Computed values

DFT-r2SCAN gives a neutral Al-on-Mg antisite in tetragonal Al$_2$Mg (space group No. 139) (27-atom supercell, Mg-rich conditions) a ΔE$_f$ of -0.07 eV. DFT-PBEsol gives a neutral Ru-on-Pt antisite in Ru3Pt (space group Pm-3m) (32-atom cell, Pt-rich) (remark: doubtful) a ΔE$_f$ of 0.16 eV. r²SCAN+rVV10 gives a neutral S-site vacancy (site 2 of 5) in rhombohedral Cd$_7$S$_5$Te$_2$ (space group No. 160) (42 atoms per supercell, pure elements as reference) (remark: doubtful: it includes the strain energy of another functional's geometry) a ΔE$_f$ of 2.53 eV. r²SCAN+rVV10 predicts that a neutral interstitial O atom in monoclinic barium disulfide (space group No. 15) (24-atom supercell, S-rich conditions) has a ΔE$_f$ of -1.19 eV. SCAN predicts that a neutral Al-site vacancy (site 3 of 5) in trigonal Al$_{10}$NbW (space group No. 149) (36 atoms per supercell, pure elements as reference) (remark: doubtful: it includes the strain energy of another functional's geometry) has a ΔE$_f$ of 2.29 eV. DFT (LDA) gives a neutral In-on-Ga antisite in trigonal AlAs$_3$GaIn (space group No. 156) (24 atoms per supercell, pure elements as reference) (remark: doubtful: it includes the strain energy of another functional's geometry) a ΔE$_f$ of -0.03 eV. DFT-PBEsol predicts that a neutral Ca-site vacancy in sphene (calcium titanosilicate) (space group No. 15) (32 atoms per supercell, pure elements as reference) has a ΔE$_f$ of 10.10 eV. MACE-MPA-0 (machine-learned potential) gives a neutral Mg-on-Zn antisite in MgZnSi2N4 (space group P21) (32-atom cell, from the pure elements) a ΔE$_f$ of -1.58 eV.